Within r2SCAN+rVV10 on rev-vdW-DF2 geometries, an ordered monolayer of the thiol C6HF5S (R-SH → RS* + H*, R = pentafluorophenyl, H* on a surface anion) on bare monoclinic ZrO2(-111) substrate (remark: not checked against measurements; a small difference, which magnifies errors) is found to have a reaction energy per added molecule (on going from 2.25 to 3.38 per nm², negative if favourable) of -1.0 eV.
Within PBE0-D3(BJ)//ωB97X-D3(BJ) (ωB97X-V for some structures), the gas-phase protolysis W(NH2)F5 + NH3 → W(NH2)2F4 + HF (remark: the same calculation in ωB97M-V missed its lab check on activation energies) is found to have an activation enthalpy at 298 K (from separated reactants, singlet path) of 54.0 kJ/mol.
single Zr atom on freestanding 1H-MoSe2 monolayer with two adjacent Se column vacancies (four Se atoms missing) was studied in r2SCAN+rVV10 (remark: this method missed its lab check; at its deepest site the atom has taken the place of one Mo, which it pushed off), where its binding energy (at its deepest site, against the free atom, positive if bound) equals 6.75 eV, its energy relative to bulk Zr (at its deepest site) equals -0.79 eV and its energy relative to an adatom on the pristine sheet (at its deepest site) equals -4.37 eV.
Disorder due to antisite defects in AlZr3 (Pm-3m, no. 221) (S_LRO = 0.00, versus 1 for the ordered crystal and 0 for random site occupancy) was studied in r2SCAN on PBEsol geometries (remark: a cell changed shape, which a film might not allow), where its density of states at the Fermi level equals 0.99 states/(eV atom) and its energy above the perfect crystal equals 0.149 eV/atom.